At the r2SCAN ΔSCF on r2SCAN+rVV10 geometries level, a surface Mo atom (bonded to H and 10 Mo, and to C of the adsorbate; level with the adsorbate-free surface's top heavy atom) beside reacted SiMe3(NMe2) (split into C4H12NSi (on Mo) and CH3 (on Mo)) on bare Mo(110) (coverage 0.89 per nm²) (remark: its lab check passed, but had no case like this; other products may be lower) shows a Mo 3d5/2 core-level binding energy relative to EF (calibrated against one experimental peak) of 227.77 eV, a Mo 3d5/2 relative binding energy (substrate line set to zero) of -0.13 eV, an initial-state contribution to the Mo 3d5/2 core-level shift relative to the substrate peak of -0.01 eV and a core-hole screening contribution to the Mo 3d5/2 BE shift relative to the substrate signal of -0.12 eV.